Calculated properties

amorphous InGaZnO4, O atom (of a hydroxyl; neighbours Ga at 1.96 Å (which has 5 O), Zn at 2.12 Å (4 O), In at 2.40 Å (5 O); H at 0.996 Å; 1.0 Å from the defect) at interstitial H (charge +1; as a hydroxyl; nearest metals Ga at 2.5 Å, Zn at 2.6 Å, Zn at 2.7 Å, In at 2.7 Å and Zn at 3.1 Å), 1 eV broadening, energy scale calibrated to ZnO's measured peak / LAK with a full core hole on r²SCAN geometries (remark: such values missed their lab check; a learned potential made the glass) / O K-edge onset energy (σ = 0.25 Mb): 533.26 eV / centroid energy of the O K-edge absorption spectrum between 528 and 548 eV: 539.56 eV / energy position of peak 1 of 3 in the O K-edge X-ray absorption near-edge structure: 536.7 eV / absorption peak position E_peak at the O K edge (peak 2 of 3): 538.7 eV / photon energy at the 3rd of 3 O K-edge absorption maxima: 543.8 eV